Computed values

## Si(111), with one H on each top Si atom, then modified (added HCl: 0.9 per nm²), recoil ejection of Cl from the surface, kick along the outward normal to the Cl atom, which has 1 Cl-Si bond to the surface and lies 0.15 Å below the highest atom, 1.15 nm² cell at 0 K, one trajectory after a recoil of 4.902 eV
r2SCAN molecular dynamics results
magnetic moment within the Cl's atomic spheres (at 10.28 fs): 0.00 μB
magnetic moment within the Cl's atomic spheres (at 22.81 fs): 0.00 μB
magnetic moment within the Cl's atomic spheres (at 38.21 fs): 0.00 μB
magnetic moment within the Cl's atomic spheres (at 55.81 fs): 0.36 μB
magnetic moment within the Cl's atomic spheres (at 80.01 fs): 0.43 μB